DFT results

Compound, Symmetry, System, Theory, Remark, Result
MgSn2ZnO4, Pm, "neutral O vacancy (site 1 of 4), 32-atom cell, from the pure elements", r2SCAN+D3(BJ), -, formation enthalpy 4.51 eV
CoLaGe₂(001) surface, Cmcm, 6.3 Å thick film, HSE06, -, calculated VBM–CBM gap 0.00 eV
GaAgAu₄, P2/m, -, HISS, -, density of states within about 0.4 eV of the Fermi energy 0.232 states/eV per atom
Au₃Yb₇, P6₃mc, -, BEEF-vdW, -, density of states within about 0.4 eV of the Fermi energy 0.567 states/eV per atom
Nb3MoWAl, Cm, -, LDA, -, density of states within about 0.4 eV of the Fermi energy 0.870 states/eV per atom
YPdZn, P-62m, "(10-10) surface, 18.7 Å film", r2SCAN, -, average nearest-neighbor distance 2.740 angstrom; film thickness measured between the outermost atomic centers 17.19 angstrom; minimum distance between any two atoms 2.635 angstrom
NiSi, -, "(001)-oriented film, roughly 11 Å in thickness, outermost Ni sites occupied by Ir", LDA, -, work function φ 4.89 eV
IrCoGe4, P4/mmm, -, MACE-MPA-0 (machine-learned potential), -, B0 129 GPa
CaAsSe₃, P1, "Sb dopant on a Se site (Sb_Se) (site 4 of 6), substitution level 1/18", PET-MAD-S 1.6 (machine-learned potential), -, substitution energy E_sub 1.20 eV
Al₅Cu₄Ni(101) surface, P4/mmm, 5.8 Å thick film, PBEsol, doubtful, density of states within about 0.2 eV of the Fermi energy 0.429 states/eV per atom
Zr₈Sc, -, "(101̄0)-oriented film, ~7 Å thick ({11-20} of the parent hexagonal lattice), outermost Zr replaced by Hf", HSE06, -, calculated VBM–CBM gap 0.00 eV
Ge2SnTe4, P-1, "Sb substituting for Ge, 1 in 10", SG4, doubtful: it includes the strain energy of another functional's geometry, substitution energy E_sub 0.05 eV
Nb₄InC₂Bi(112̄0) surface, P6̄m2, 8.1 Å thick film, r2SCAN, -, γ_surf 1.86 J/m2
Cu₂Au₃, Fmmm, -, PBEsol, -, mean atomic volume 14.8 Å³ per atom
SnZnGe2O6, C2/c, "(001) surface, 10.6 Å film", HSE06, -, electron affinity (EA) 3.00 eV
Pd₉Cr₂Sc, P4/mmm, "neutral antisite Cr on the Pd sublattice (Cr_Pd) (site 3 of 4), simulation box of 48 atoms", PBEsol, not the ground state, density of states within about 0.4 eV of the Fermi energy 0.987 states/eV per atom; DOS spin polarization near EF 49.09 %; net spin magnetic moment per cell 25.06 Bohr magnetons; maximum local spin moment 2.874 Bohr magnetons
AlCu₃La₂(101̄0) surface, P6₃/mmc, 4.8 Å thick film, r2SCAN, -, average nearest-neighbor distance 2.645 angstrom; film thickness measured between the outermost atomic centers 3.466 angstrom; minimum distance between any two atoms 2.407 angstrom
Rb2CuCl2Br2, Cmce, -, PET-OMat-S (machine-learned potential), -, formation energy from the elements -1.40 eV per atom
Nb2RhS6, C2/m, -, rVV10, -, formation energy from the elements -0.94 eV per atom
In₃Au₂, P3̄m1, "Ag dopant on an Au site (Ag_Au), Ag doping level: 8.33%", PBEsol, doubtful, density of states within about 0.4 eV of the Fermi energy 0.377 states/eV per atom
LuSbI6, C2, "sheet, 3 layers", optB88-vdW, -, calculated minimum direct energy gap 2.597 eV
InVSc₂N, P4/mmm, -, r2SCAN, -, a 4.492 angstrom; lattice constant c 4.052 angstrom
Zn₃Cu₂Ca, P6/mmm, "neutral Cu vacancy (V_Cu), 36-atom cell, chemical potentials of the pure elements", PET-MAD-S 1.6 (machine-learned potential), -, formation enthalpy 0.79 eV
CrNaK₂H₆(110) surface, Fm3̄m, 11.4 Å thick film, GAM, -, magnetic moment per atom 0.30 μB per atom